Computed values

Task: estimate the hybrid DFT (HSE06) result for K_Mg in ordered Mg₀.₂₅Zn₀.₇₅Se (#215) (an ordered alloy, with the pure elements as reservoirs) (remark: not checked against measurements).
Answer: defect formation enthalpy with the Fermi energy at midgap 2.64 eV, ground-state defect charge for EF − EV = Eg/2 -1 e, formation energy (charge +1, Fermi level at VBM) 2.67 eV and formation energy (charge -1, Fermi level at VBM) 3.96 eV

Task: estimate the r2SCAN+rVV10 + harmonic transition-state theory on rescaled r2SCAN geometries and vibrations result for Ar migration by the interstitial mechanism in IrAl (Pm-3m) (under 1 bar of Ar, as if the solution stayed dilute and no compound formed) (remark: not checked against measurements; the real crystal is probably full of vacancies, unlike this ideal one; the small cell strains the interstitial, raising its energy; the small cell strains the saddle, raising its energy).
Answer: common logarithm of the permeability coefficient in atoms per metre per second at 100 °C -193.5, common logarithm of the permeability coefficient in atoms per metre per second at 400 °C -100.4 and common logarithm of the permeability coefficient in atoms per metre per second at 800 °C -57.2